DFT results

| Formula | System | Theory | Remark | Result |
|---|---|---|---|---|
| amorphous InGaZnO4 (cooled at 3 K/ps) | O atom (bonded to 1 In and 2 Ga; to 1 In, 2 Ga and 1 Zn without the defect; 2.75 Å from the defect) at interstitial H (charge +1; as a hydroxyl; nearest metals Ga at 2.3 Å, Ga at 2.7 Å, In at 2.8 Å, Zn at 2.9 Å and In at 3.0 Å) | LAK on r²SCAN geometries | such values missed their lab check; a learned potential made the glass; includes a lasting rearrangement of the glass; the sign means little, as η is near 1 | quadrupole coupling C_Q of ¹⁷O 4.20 MHz |
| amorphous In-Ga-Zn oxide (In:Ga:Zn = 1:3:2) | O atom (bonded to 2 In and 1 Ga at 1.83 to 2.20 Å), defect-free, quenched sample 7 | r2SCAN | such values missed their lab check; a learned potential made the glass | quadrupole coupling C_Q of ¹⁷O 4.62 MHz; field-gradient asymmetry η 0.73 |
| non-crystalline In–Ga–Zn oxide with [In]:[Ga]:[Zn] = 2:1:3 | O atom (bonded to 2 In and 1 Zn; 3.55 Å from the defect) at an O vacancy holding two H (charge 0; as two H on metals; the missing O was bonded to 1 In, 1 Ga and 2 Zn; nearest metals Ga at 1.9 Å, Zn at 2.1 Å, Zn at 2.1 Å, In at 2.4 Å and Zn at 3.3 Å) | LAK on r²SCAN geometries | such values missed their lab check; a learned potential made the glass; the sign means little, as η is near 1 | quadrupole coupling C_Q of ¹⁷O 3.60 MHz |
| non-crystalline In–Ga–Zn oxide with [In]:[Ga]:[Zn] = 2:2:1 | O atom (bonded to 1 In, 1 Ga and 1 Zn; to 1 In, 1 Ga and 2 Zn without the defect; 3.66 Å from the defect) at interstitial H (charge -1; as a hydroxyl; nearest metals Zn at 2.3 Å, Zn at 2.4 Å, Ga at 2.7 Å, Zn at 2.7 Å and Ga at 2.7 Å) | HSE06 on r²SCAN geometries | such values missed their lab check; a learned potential made the glass; the structure isn't a minimum in HSE06; metals trap two of the electrons, and in HSE06 such forms are almost never as stable as charge +1 | quadrupole coupling C_Q of ¹⁷O 6.13 MHz |
| amorphous In-Zn mixed oxide with a molar In-to-Zn ratio of 1:3 | O atom (bonded to 1 In and 3 Zn; 2.95 Å from the defect) at an O vacancy holding one H (charge +1; as H on metal; the missing O was bonded to 1 In and 3 Zn; nearest metals Zn at 1.7 Å, In at 2.1 Å, Zn at 2.2 Å, Zn at 2.5 Å and Zn at 3.1 Å) | r2SCAN | such values missed their lab check; a learned potential made the glass | quadrupole coupling C_Q of ¹⁷O 5.22 MHz; field-gradient asymmetry η 0.77 |
| non-crystalline In–Ga–Zn oxide with [In]:[Ga]:[Zn] = 2:1:2 | O atom (bonded to 2 Ga and 1 Zn; 3.49 Å from the defect) at an O vacancy holding one H (charge +1; as H on metal; the missing O was bonded to 2 In and 2 Zn; nearest metals Zn at 1.8 Å, Zn at 1.9 Å, In at 2.2 Å, In at 2.6 Å and Ga at 3.4 Å) | r2SCAN | such values missed their lab check; a learned potential made the glass | quadrupole coupling C_Q of ¹⁷O 3.79 MHz; field-gradient asymmetry η 0.34 |
| amorphous Ga-Zn mixed oxide with a molar Ga-to-Zn ratio of 2:1 | O atom (bonded to 2 Ga and 1 Zn; 2.77 Å from the defect) at interstitial H (charge +1; as a hydroxyl; nearest metals Ga at 2.4 Å, Zn at 2.5 Å, Ga at 2.7 Å, Ga at 2.8 Å and Zn at 2.8 Å) | r2SCAN | such values missed their lab check; a learned potential made the glass | quadrupole coupling C_Q of ¹⁷O 5.24 MHz; field-gradient asymmetry η 0.07 |
| non-crystalline In–Ga–Zn oxide with [In]:[Ga]:[Zn] = 2:1:1 | O atom (bonded to 2 In, 1 Ga and 1 Zn; 2.53 Å from the defect) at an O vacancy (charge 0; the missing O was bonded to 3 In and 1 Ga; nearest metals In at 1.5 Å, In at 1.9 Å, Ga at 2.4 Å, In at 2.8 Å and Zn at 3.2 Å) | HSE06 on r²SCAN geometries | such values missed their lab check; a learned potential made the glass; includes a lasting rearrangement of the glass | quadrupole coupling C_Q of ¹⁷O -2.98 MHz |
| non-crystalline In–Ga–Zn oxide with [In]:[Ga]:[Zn] = 1:1:2 | O atom (bonded to 2 In and 2 Zn; 2.74 Å from the defect) at an O vacancy holding one H (charge -1; as H on metal; the missing O was bonded to 1 In, 1 Ga and 2 Zn; nearest metals In at 1.7 Å, In at 2.1 Å, Zn at 2.2 Å, Ga at 2.7 Å and Zn at 3.2 Å) | r2SCAN | such values missed their lab check; a learned potential made the glass; metals trap two of the electrons, and in HSE06 such forms are almost never as stable as charge +1; includes a lasting rearrangement of the glass | quadrupole coupling C_Q of ¹⁷O -2.75 MHz; field-gradient asymmetry η 0.56 |
| amorphous In-Ga-Zn oxide (In:Ga:Zn = 1:3:6) | O atom (bonded to 1 In and 2 Zn; 3.56 Å from the defect) at interstitial H (charge -1; as a hydroxyl; nearest metals Zn at 2.4 Å, Zn at 2.7 Å, In at 2.7 Å, In at 2.7 Å and In at 2.8 Å) | LAK on r²SCAN geometries | such values missed their lab check; a learned potential made the glass; metals trap two of the electrons, and in HSE06 such forms are almost never as stable as charge +1; includes a lasting rearrangement of the glass | quadrupole coupling C_Q of ¹⁷O 4.65 MHz |
| amorphous In2O3 | O atom (neighbours In at 2.08 Å (which has 4 O), In at 2.19 Å (4 O), In at 2.24 Å (5 O), In at 2.29 Å (7 O); 2.55 Å from the defect) at an O vacancy (charge 0; the missing O was bonded to 3 In; nearest metals In at 1.8 Å, In at 1.8 Å, In at 2.5 Å, In at 3.4 Å and In at 3.7 Å) | r2SCAN | such values missed their lab check; a learned potential made the glass | quadrupole coupling C_Q of ¹⁷O -3.37 MHz; field-gradient asymmetry η 0.52 |
| amorphous In-Ga mixed oxide with a molar In-to-Ga ratio of 3:1 | O atom (bonded to 2 In and 1 Ga; 3.44 Å from the defect) (the lower in coupling of 2 such) at an O vacancy (charge 0; the missing O was bonded to 1 In and 2 Ga; nearest metals Ga at 2.0 Å, In at 2.0 Å, Ga at 2.7 Å, Ga at 3.2 Å and In at 3.5 Å) | LAK on r²SCAN geometries | such values missed their lab check; a learned potential made the glass | quadrupole coupling C_Q of ¹⁷O 3.83 MHz |
| amorphous In-Ga mixed oxide with a molar In-to-Ga ratio of 1:1 | O atom (bonded to 1 In and 2 Ga; 3.44 Å from the defect) at interstitial H (charge -1; as a hydroxyl; nearest metals Ga at 2.5 Å, In at 2.7 Å, Ga at 2.8 Å, In at 3.1 Å and Ga at 3.3 Å) | HSE06 on r²SCAN geometries | such values missed their lab check; a learned potential made the glass; it may ionize in a larger cell; metals trap two of the electrons, and in HSE06 such forms are almost never as stable as charge +1; includes a lasting rearrangement of the glass | quadrupole coupling C_Q of ¹⁷O 5.03 MHz |
| non-crystalline In–Ga–Zn oxide with [In]:[Ga]:[Zn] = 3:1:1 | O atom (bonded to 4 In; 3.93 Å from the defect) at interstitial H (charge -1; as H on metal; nearest metals In at 1.8 Å, In at 2.2 Å, Ga at 2.9 Å, In at 3.0 Å and Zn at 3.7 Å) | LAK on r²SCAN geometries | such values missed their lab check; a learned potential made the glass; usually not the lowest form at this charge; includes a lasting rearrangement of the glass | quadrupole coupling C_Q of ¹⁷O 1.35 MHz |
| non-crystalline In–Ga–Zn oxide with [In]:[Ga]:[Zn] = 10:1:1 | O atom (bonded to 3 In and 1 Ga; 2.76 Å from the defect) at an O vacancy holding one H (charge +1; as H on metal; the missing O was bonded to 4 In; nearest metals In at 2.0 Å, In at 2.3 Å, In at 2.6 Å, In at 2.7 Å and Ga at 3.4 Å) | HSE06 on r²SCAN geometries | such values missed their lab check; a learned potential made the glass; the sign means little, as η is near 1 | quadrupole coupling C_Q of ¹⁷O 2.23 MHz |
| non-crystalline In–Ga–Zn oxide with [In]:[Ga]:[Zn] = 1:2:1 | O atom (bonded to 1 In, 1 Ga and 1 Zn at 1.86 to 2.15 Å), defect-free, quenched sample 2 | r2SCAN | such values missed their lab check; a learned potential made the glass | quadrupole coupling C_Q of ¹⁷O 4.91 MHz; field-gradient asymmetry η 0.53 |